First-principles data

[DFT-r2SCAN] cubic AlZnPdHf (F-43m): mean Bader effective charge QB of Hf = 1.54 e, mean Bader effective charge QB of Pd = -1.86 e, mean Bader effective charge QB of Zn = -0.72 e, mean Bader effective charge QB of Al = 1.04 e
[DFT-r2SCAN] Y2Ni2Sn (Immm): mean Bader effective charge QB of Y = 1.57 e, mean Bader effective charge QB of Ni = -1.06 e, mean Bader effective charge QB of Sn = -1.02 e